{"formula": "α-cristobalite SiO2(101) with 4.9 single silanols per nm²", "case": "reaction O-WF5* + SiH4 → O-WHF4* + SiH3F (ligand swap with a co-reactant; following O-H* + WF6 → O-WF5* + HF; the grafted W is bonded to one O of the surface), 1.63 nm² cell", "xc": "r2SCAN+rVV10", "R(W-H) in the transition-state geometry, new bond [Å]": 1.87, "R(Si-F) in the transition-state geometry, new bond [Å]": 1.96, "TS bond length of the H–Si bond that is cleaved [Å]": 1.62, "TS bond length of the W–F bond that is cleaved [Å]": 2.04, "lower bound on ν‡ (imaginary mode, absolute value) [cm⁻¹]": 193}
{"formula": "Hf₂InPd₂", "sg": "P4/mbm, No. 127", "xc": "DFT (r2SCAN)", "remark": "not checked against measurements; the lattice has imaginary phonons at 295 K in one or more functionals", "Fermi surface area (both spin channels included) [Å⁻²]": 18.6, "⟨v_F⟩ [×10⁵ m/s]": 5.26, "density of states at the Fermi level [states/(eV atom)]": 0.481}
{"formula": "tetragonal (P42/nmc) phase of HfO₂ doped with Eu on 12.5% of cation sites, with 3.12% of the O sites vacant for charge compensation", "case": "zero stress, one Hf₂₈Eu₄O₆₂ special quasirandom structure (SQS)", "xc": "hybrid DFT (HSE06)", "remark": "the same calculation in r2SCAN+rVV10 missed its lab check; the tetragonal cell is distorted, and is tetragonal only on average", "ε_r^S (static, mean)": 29.4, "smallest eigenvalue of the static ε_r tensor at zero strain change": 26.4, "second-largest principal static permittivity at constant strain": 27.4, "greatest principal value of the static relative permittivity tensor at zero strain change": 34.6}
{"formula": "gas-phase reaction MnCp(CO)2(PMe3) → MnCp(CO)2 + PMe3", "xc": "CCSD(T)//PBE0-D3(BJ)", "remark": "a ground state's spin is unsure", "reaction enthalpy for bond cleavage at 298 K [kJ/mol]": 241.4}